- ordered RuGe0.4Si0.6 (P4/mmm, No. 123): GGA-PBEsol bulk modulus 260 GPa
- Ba4AgAu3As2P2 (Imm2, No. 44): PET-OMat-S (machine-learned potential) shear modulus (Hill average) 29.01 GPa, Young's modulus (Hill average) 73.79 GPa, highest zone-centre vibration of the computed cell 235.6 cm⁻¹, energy of mixing from Ba2Ag2AsP and Ba2Au2AsP in the P-6m2 structure 0.043 meV/atom, Poisson's ratio (Hill average) 0.272, longitudinal speed of sound in a polycrystal 3.548 km/s